DFT results

[RPBE ΔSCF on r²SCAN+rVV10 geometries] bare cubic TaN(100), distorted, surface Ta atom (bonded to 3 N, and to N and F of the adsorbate; 0.3 Å above the adsorbate-free surface's top heavy atom) beside reacted NF3 (split into N (on Ta) and 3 × F (on Ta)), coverage 0.65 per nm² (remark: its lab check passed, but had no case like this; the thin slab distorts; the surface is metastable, as it has a lower form; the slab is probably too thin, so it may be 0.4 eV off; other products may be lower): XPS chemical shift of Ta 4f7/2 from the substrate component = 0.77 eV
[r²SCAN + T-matrix and Boltzmann transport] 3C-carborundum in F-43m, no. 216, Ti-for-C substitution (Ti_C), q = +2, Ti relaxed off-site to a vacancy–interstitial-like geometry, no electron–phonon scattering, defect density 1e20 cm⁻³ (remark: this method missed its lab check on dopants that give free carriers): mean inverse phonon lifetime at 2 THz from the defect mass difference alone = 0.12 ns⁻¹, mean inverse phonon lifetime at 3 THz from the defect mass difference alone = 0.69 ns⁻¹, mean inverse phonon lifetime at 4 THz from the defect mass difference alone = 2.8 ns⁻¹, mean inverse phonon lifetime at 6 THz from the defect mass difference alone = 31 ns⁻¹, mean inverse phonon lifetime at 8 THz from the defect mass difference alone = 100 ns⁻¹, mean inverse phonon lifetime at 12 THz from the defect mass difference alone = 38 ns⁻¹